According to PBEsol, cadmium on the scandium site (site 1 of 2) in Sc2TaNbO8 (P2) (1 in 4) has a net spin magnetization integrated over the cell of 0.999 μ_B and a largest atomic spin magnetic moment of 0.155 μ_B.
According to HSEsol, Re substituting for Ta (7-fold site) in Ta3NbO10 (Pmm2) (1 in 6) (remark: doubtful: the moment doesn't fit the electron count, so bands are partly filled on this k-mesh) has a net spin magnetization integrated over the cell of 1 μ_B and a largest atomic spin magnetic moment of 0.825 μ_B.
At the PBE level, a neutral Ba vacancy in BaS2 (C2/c) (24-atom cell) shows a net spin magnetization integrated over the cell of 1.966 μ_B and a largest atomic spin magnetic moment of 0.096 μ_B.
According to PBEsol+D3, a neutral F interstitial in MgZn3O4 (Pm-3m) (32-atom cell) has a net spin magnetization integrated over the cell of 1 μ_B and a largest atomic spin magnetic moment of 0.476 μ_B.
According to SCAN, aluminum on the carbon site in calcite (calcium carbonate) (25% Al) has a net spin magnetization integrated over the cell of 1 μ_B and a largest atomic spin magnetic moment of 0.286 μ_B.
At the PBEsol level, germanium on the boron site in Al5BN6 (R3) (1 in 4) shows a net spin magnetization integrated over the cell of 0.997 μ_B and a largest atomic spin magnetic moment of 0.153 μ_B.
At the LDA level, Hg substituting for In in Sc3InN4 (I4/mmm) (1 in 4) (remark: doubtful) shows a net spin magnetization integrated over the cell of 0.182 μ_B and a largest atomic spin magnetic moment of 0.046 μ_B.
According to vdW-DF2, Cl substituting for S (site 2 of 7) in W4S7Te (P3m1) (1 in 21) (remark: doubtful) has a net spin magnetization integrated over the cell of 0.363 μ_B and a largest atomic spin magnetic moment of 0.068 μ_B.
According to LDA, In substituting for Si (site 1 of 2) in MgZnSi2O6 (R3) (1 in 8) has a net spin magnetization integrated over the cell of 0.997 μ_B and a largest atomic spin magnetic moment of 0.081 μ_B.
According to PBE, vanadium on the titanium site in TiSnS3Se (P3m1) (1 in 4) (remark: doubtful: the moment doesn't fit the electron count, so bands are partly filled on this k-mesh) has a net spin magnetization integrated over the cell of 1.25 μ_B and a largest atomic spin magnetic moment of 1.478 μ_B.
According to r2SCAN, nitrogen on the oxygen site (site 6 of 6) in β′-molybdenum(VI) oxide (1 in 24) has a net spin magnetization integrated over the cell of 1 μ_B and a largest atomic spin magnetic moment of 0.573 μ_B.
At the PBE level, lutetium on the strontium site in tausonite (STO) (25% Lu) (remark: doubtful) shows a net spin magnetization integrated over the cell of 0.102 μ_B and a largest atomic spin magnetic moment of 0.017 μ_B.
At the PBEsol level, carbon on the nitrogen site (site 3 of 6) in Y4InAlN6 (P3m1) (16.7% C) (remark: doubtful: the moment doesn't fit the electron count, so bands are partly filled on this k-mesh) shows a net spin magnetization integrated over the cell of 0.728 μ_B and a largest atomic spin magnetic moment of 0.284 μ_B.
At the r2SCAN level, selenium on the phosphorus site in Al3PAsSb (P3m1) (1 in 4) (remark: doubtful) shows a net spin magnetization integrated over the cell of 0.333 μ_B and a largest atomic spin magnetic moment of 0.012 μ_B.
According to PBEsol, nitrogen on the carbon site (site 2 of 8) in ordered Ge0.125Si0.875C (R3m) (4.17% N) (remark: doubtful) has a net spin magnetization integrated over the cell of 0.104 μ_B and a largest atomic spin magnetic moment of 0.005 μ_B.
At the PBEsol level, a neutral S vacancy (6-fold site) in BaHfS3 (I4/mcm) (30-atom cell) (remark: doubtful: the moment doesn't fit the electron count, so bands are partly filled on this k-mesh) shows a net spin magnetization integrated over the cell of 0.706 μ_B and a largest atomic spin magnetic moment of 0.074 μ_B.
At the r2SCAN level, antimony on the selenium site (site 3 of 3) in ordered CdSe0.5Te0.5 (P3m1) (1 in 9) (remark: doubtful: the moment doesn't fit the electron count, so bands are partly filled on this k-mesh) shows a net spin magnetization integrated over the cell of 0.556 μ_B and a largest atomic spin magnetic moment of 0.098 μ_B.
According to PBEsol, neutral carbon in an interstitial position in MoSi2-type FeAl2 (I4/mmm) (27-atom cell) (remark: doubtful: the moment doesn't fit the electron count, so bands are partly filled on this k-mesh) has a net spin magnetization integrated over the cell of 1.494 μ_B and a largest atomic spin magnetic moment of 0.582 μ_B.
At the BLYP level, a neutral chromium-site vacancy in manganese chromite (I41md) (28-atom cell) (remark: doubtful: the moment doesn't fit the electron count, so bands are partly filled on this k-mesh) shows a net spin magnetization integrated over the cell of 1.678 μ_B and a largest atomic spin magnetic moment of 4.209 μ_B.
At the PBEsol level, a neutral magnesium-site vacancy in MgZn2Te3 (Pmm2) (24-atom cell) (remark: doubtful: the moment doesn't fit the electron count, so bands are partly filled on this k-mesh) shows a net spin magnetization integrated over the cell of 0.589 μ_B and a largest atomic spin magnetic moment of 0.089 μ_B.
At the mBJ level, Ga substituting for Mg in wurtzite MgTe (P63mc) (1 in 18) (remark: doubtful) shows a net spin magnetization integrated over the cell of 0.965 μ_B.
At the PBEsol level, silver on the chromium site in chromium(II) fluoride (P21/c) (under -1.2% of biaxial strain in the (100) plane, 1 in 12) shows a net spin magnetization integrated over the cell of 43 μ_B and a largest atomic spin magnetic moment of 3.006 μ_B.
According to PBEsol, sulfur on the nitrogen site (next to 1 Ge and 2 Si) in GeSiN2O (P21) (8.33% S) has a net spin magnetization integrated over the cell of 1 μ_B and a largest atomic spin magnetic moment of 0.123 μ_B.
At the PBE+D3(BJ) level, gallium on the tin site in TiSnS4 (P3m1) (1 in 4) (remark: doubtful) shows a net spin magnetization integrated over the cell of 0.186 μ_B and a largest atomic spin magnetic moment of 0.016 μ_B.